Q: What does r2SCAN give for interstitial hydrogen in low-density amorphous InGaZnO$_{4}$ (5.24 g/cm³) (net charge -1, hydroxide with In–O = 2.12 and 2.32 Å, Zn–O = 2.19 Å, shortest noncovalent H···O distance 2.29 Å) (remark: a learned potential made the glass; this method's wavenumbers just missed their lab check)?
A: The harmonic O-H stretch wavenumber is 3694 cm-1, the O-H bond length is 0.967 Å and the Bader charge of H is 0.58 e.

Q: What does r2SCAN give for interstitial H in amorphous In-Ga oxide (In:Ga = 1:2) (charge +1, as a hydroxyl whose O is bonded to In at 2.13 Å, In at 2.19 Å, In at 2.30 Å, with the next O 1.61 Å from H) (remark: a learned potential made the glass; this method's wavenumbers just missed their lab check)?
A: The harmonic O-H stretch wavenumber is 3003 cm-1, the O-H bond length is 1.000 Å and the Bader charge of H is 0.62 e.

Q: What does r2SCAN give for hydrogen interstitial (H_i) in amorphous Ga-Zn oxide with Ga:Zn = 1:5 (in charge state +1, bonded as H–O(Zn)3 with O–Zn distances 1.94, 2.01, 2.10 Å, next O 1.67 Å from H) (remark: a learned potential made the glass; this method's wavenumbers just missed their lab check)?
A: The harmonic O-H stretch wavenumber is 3119 cm-1, the O-H bond length is 0.994 Å and the Bader charge of H is 0.63 e.

Q: What does r2SCAN give for hydrogen interstitial (H_i) in amorphous Ga-Zn oxide with Ga:Zn = 1:2 (charge +1, H bonded to an O whose neighbours are Ga at 1.92 Å, Zn at 2.01 Å, Zn at 2.28 Å, next O at 1.52 Å from the H) (remark: a learned potential made the glass; this method's wavenumbers just missed their lab check)?
A: The harmonic O-H stretch wavenumber is 2592 cm-1, the O-H bond length is 1.025 Å and the Bader charge of H is 0.62 e.

Task: estimate the r2SCAN result for interstitial hydrogen in amorphous indium gallium zinc oxide (In:Ga:Zn = 1:2:1) (q = -1, O–H group with O–Ga = 1.88, 2.20 Å, O–Zn = 2.22 Å, H···O = 2.5 Å to the next O) (remark: a learned potential made the glass; this method's wavenumbers just missed their lab check).
Answer: harmonic O-H stretch wavenumber 3686 cm-1, O-H bond length 0.969 Å and Bader charge of H 0.59 e

Q: What does r2SCAN give for interstitial hydrogen in amorphous indium gallium zinc oxide (In:Ga:Zn = 3:1:1) (-1 charge state, OH with O bonded to In×2 (2.14/2.17 Å), d(H···O) = 2.37 Å to the next O) (remark: a learned potential made the glass; this method's wavenumbers just missed their lab check)?
A: The harmonic O-H stretch wavenumber is 3697 cm-1, the O-H bond length is 0.968 Å and the Bader charge of H is 0.58 e.

Task: estimate the r2SCAN result for interstitial H in amorphous In-Ga-Zn oxide (In:Ga:Zn = 1:1:2) (charge +1, as a hydroxyl whose O is bonded to Zn at 2.10 Å, In at 2.18 Å, In at 2.35 Å, with the next O 1.71 Å from H) (remark: a learned potential made the glass; this method's wavenumbers just missed their lab check).
Answer: harmonic O-H stretch wavenumber 3092 cm-1, O-H bond length 0.996 Å and Bader charge of H 0.60 e

Task: estimate the r2SCAN result for hydrogen interstitial (H_i) in amorphous Ga-Zn oxide with Ga:Zn = 5:1 (-1 charge state, OH with O bonded to Ga×2 (2.02/2.04 Å), d(H···O) = 2.47 Å to the next O) (remark: a learned potential made the glass; this method's wavenumbers just missed their lab check).
Answer: harmonic O-H stretch wavenumber 3724 cm-1, O-H bond length 0.967 Å and Bader charge of H 0.56 e